LaNbO4 (space group I41/a) by r²SCAN -> elastic stiffness c11 195.3 GPa, elastic stiffness c12 122.1 GPa, elastic stiffness c13 72.70 GPa, elastic stiffness c33 166.2 GPa, elastic stiffness c44 36.63 GPa
MgPtPdAl intermetallic (space group F-43m, no. 216) by SevenNet-l3i5 (machine-learned potential) -> elastic stiffness c11 128.2 GPa, elastic stiffness c12 152.2 GPa, elastic stiffness c44 46.40 GPa
LiClF2 (space group R-3m) by GGA-PBEsol (remark: doubtful: the cell is unstable against strain in DFT) -> elastic stiffness c11 49.70 GPa, elastic stiffness c12 21.01 GPa, elastic stiffness c13 24.74 GPa, elastic stiffness c33 147.2 GPa, elastic stiffness c44 -8.74 GPa
Ba3 Ge2 O14 Sb1 Sc3 (space group P321, no. 150) by SevenNet-l3i5+D3(BJ) (machine-learned potential) (remark: doubtful: the cell is unstable against strain in DFT) -> elastic stiffness c11 83.75 GPa, elastic stiffness c12 93.95 GPa, elastic stiffness c13 54.17 GPa, elastic stiffness c33 153.6 GPa, elastic stiffness c44 13.64 GPa
Mg4SnSiO8 (space group P3m1) by rigid-ion Morse (force field) -> elastic stiffness c11 107.9 GPa, elastic stiffness c12 92.34 GPa, elastic stiffness c13 61.81 GPa, elastic stiffness c33 263.3 GPa, elastic stiffness c44 20.94 GPa
gold boride Au3B2 (space group R-3c, no. 167) by PET-OMAD-S (machine-learned potential) -> elastic stiffness c11 132.5 GPa, elastic stiffness c12 203.1 GPa, elastic stiffness c13 172.9 GPa, elastic stiffness c33 220.6 GPa, elastic stiffness c44 -423.5 GPa
K2CdGeSe4 (space group I-4) by SevenNet-0+D3(BJ) (machine-learned potential) (remark: doubtful: the cell is unstable against strain in DFT) -> elastic stiffness c11 47.52 GPa, elastic stiffness c12 24.59 GPa, elastic stiffness c13 16.87 GPa, elastic stiffness c33 22.15 GPa, elastic stiffness c44 5.99 GPa
lanthanum indium silicide La2InSi (space group Fm-3m, no. 225) by GGA-PBEsol (remark: doubtful: the cell is unstable against strain in DFT) -> elastic stiffness c11 40.30 GPa, elastic stiffness c12 68.46 GPa, elastic stiffness c44 12.42 GPa